Simulation summary

AlCuTe<sub>2</sub> (Pm, No. 6); rVV10; bulk modulus: 26 GPa
In<sub>2</sub>ZnTi (P4/mmm, No. 123); rMS-RPBEl; density of states within about 0.2 eV of the Fermi level: 0.330 states/eV per atom
NbTi3C2Si2 (Pmm2); SOGGA; volume: 13.4 Å³/atom
Na<sub>5</sub>BrI<sub>4</sub> (I4/mmm, No. 139); DFT (PBEsol); elastic Debye temperature: 168.6 K